Simulation summary

alpha-cristobalite SiO₂ (101) surface carrying 4.9 × 10¹⁴ single silanols/cm², band of the Si-O stretch of OH bonded to Si (mixed with the motion of the slab's own bonds; 2 modes per cell) at the reacting site before the step O-HfI3* + H → O-HfI2* + HI (earlier: HfI4 binds at O-H and loses I as HI), in-plane cell area of 1.6 nm² | rev-vdW-DF2 (remark: such values missed their lab check in r2SCAN+rVV10) | intensity-weighted centroid of the harmonic frequencies: 925 cm-1